Simulation summary

Formula & System & Functional & Remark & Result \\
\hline
perovskite-phase SrZrO3 & coherently strained (111) film, biaxial ε_∥ = +2%, P21/c symmetry, referred to pseudocubic axes with c ≥ b ≥ a & LDA & the same calculation in PBEsol on the r2SCAN+rVV10 structure missed its lab check & high-frequency dielectric constant along a 4.68; ε^∞_bb 4.68; ε^∞_cc 4.65 \\
gas-phase dissociation RuMeF3⁻ → RuF3 + CH3⁻ & - & ωB97M-V//ωB97X-D3(BJ) & not checked against measurements & ΔE_diss(0 K) 5.14 eV \\
a-InGaZnO4 at a low density of 5.53 g/cm³ & O atom (bonded to 3 In; to 2 In and 1 Ga without the defect; 2.72 Å from the defect) at interstitial H (charge -1; as a hydroxyl; nearest metals Ga at 2.3 Å, Ga at 2.4 Å, Ga at 3.0 Å, Ga at 3.0 Å and Ga at 3.1 Å) & HSE06 on r²SCAN geometries & such values missed their lab check; a learned potential made the glass; metals trap two of the electrons, and in HSE06 such forms are almost never as stable as charge +1; includes a lasting rearrangement of the glass & ¹⁷O quadrupole coupling constant (C_Q) -5.64 MHz \\
a-In-Ga-Zn-O (In:Ga:Zn = 1:3:2) containing an H_i defect & realization no. 7 of the 168-atom cell & HSE06 (relaxed in HSE06) + transition-state theory with r²SCAN prefactors & a learned potential made the glass; the activation energy is too high, to judge by measurements & log10 D_eff [cm²/s] (T = 100 °C, E_F = CBM, trapping at q = -1) -16.3; log10 D_eff [cm²/s] (T = 200 °C, E_F = CBM, trapping at q = -1) -13.2; log10 D_eff [cm²/s] (T = 300 °C, E_F = CBM, trapping at q = -1) -11.2; log10 D_eff [cm²/s] (T = 400 °C, E_F = CBM, trapping at q = -1) -9.9 \\
H-transfer step from adsorbed CH3O to the Ir(111) surface, CH3O* → HCHO* + H* & - & harmonic transition-state theory on RPBE//rev-vdW-DF2 & - & base-10 logarithm of the forward reaction rate constant in s⁻¹ at 200 °C 11.2; base-10 logarithm of the forward reaction rate constant in s⁻¹ at 300 °C 11.4; base-10 logarithm of the forward reaction rate constant in s⁻¹ at 400 °C 11.6; log10(k_rev/s⁻¹) at 300 °C, per site at unit coverages 9.0 \\
bare W(110) & methoxo(methyl)bis(methylcyclopentadienyl)hafnium adsorbed on a full inhibitor layer of ethanol (bound by EtOH → C2H5O* + ½ H2; 6.7 per nm²), less one molecule per cell,, 1.48 nm² cell & r²SCAN+rVV10 & not checked against measurements; the reference layer relaxed to a lower form & non-dissociative adsorption energy (negative if bound) -0.72 eV \\
the gas-phase dissociative ionization e⁻ + MoF5(NH2) → MoF5⁺ + NH2 + 2 e⁻ & - & ωB97M-V//ωB97X-D3(BJ) & not checked against measurements & thermodynamic energy threshold E_thr at 0 K 12.24 eV \\
alpha-cristobalite SiO2 (101) surface carrying 4.9 × 10¹⁴ single silanols/cm² & band of the antisymmetric C-H stretch of CH3 bonded to N (the 2nd highest in wavenumber of 3 such; one mode per cell) at the reacting site after the step O-H* + Mo(NtBu)2(NMe2)2 → O-Mo(NtBu)2(NMe2)* + HNMe2, 1.6 nm² supercell & PBEsol & such values missed their lab check in r2SCAN+rVV10; the product may have lower forms & vibrational frequency in the harmonic approximation 3029 cm-1 \\